Simulation summary

rev-vdW-DF2 gives Sc2HfZrTi4Sb4 in Amm2 an E_form of -0.65 eV atom⁻¹.
rev-vdW-DF2 predicts that Al3Co2 in I4/mmm has an E_form of -0.50 eV atom⁻¹.
DFT-r2SCAN predicts that SiGeSe4O12 in P-1 has an E_form of -1.29 eV atom⁻¹.
DFT-r2SCAN predicts that CuW2 in P-3m1 has an E_form of 0.34 eV atom⁻¹.
DFT (LDA) gives AlGa4InSb6 in P3m1 an E_form of -0.12 eV atom⁻¹.
MACE-MPA-0 (machine-learned potential) gives K2O5S2 in P21/m an E_form of -1.74 eV atom⁻¹. As measured, it has a formation enthalpy of -362.6 kcal/mol (298 K).
DFT-r2SCAN gives zirconium germanate in Cmmm an E_form of -2.66 eV atom⁻¹.
DFT-PBEsol predicts that ordered MoGe0.25Si1.75 in Pmm2 has an E_form of -0.55 eV atom⁻¹.